First-principles data

DFT (r2SCAN) predicts that Y$_3$In$_5$S$_{12}$ (10$\bar{1}$) in #11 (terminated by half a layer of Y, with InS beneath) has a surface energy of 0.48 J/m². DFT (r2SCAN) predicts that aluminum (110) in #225 (terminated by half a layer of Al, with Al beneath) has a surface energy of 1.15 J/m². Measurements on Al (Fm-3m) find a mean surface energy of 0.98 J/m² (crystal-vapor). DFT (r2SCAN) predicts that Ba$_2$EuReO$_6$ (100) in #225 (terminated by half a layer of Ba, with O beneath) has a surface energy of 1.06 J/m². DFT (r2SCAN) gives Ba$_2$Cu$_2$ThS$_5$ (10$\bar{1}$) in #12 (terminated by half a layer of Cu, with S and S beneath) a surface energy of 0.39 J/m².